Calculated properties

aragonite-type LaBO₃; hybrid DFT (HSE06); net moment 0.00 μB per atom
orthorhombic GaNi₃Dy₄ in #25; DFT (r2SCAN) (remark: 4f moments left out); net moment 0.00 μB per atom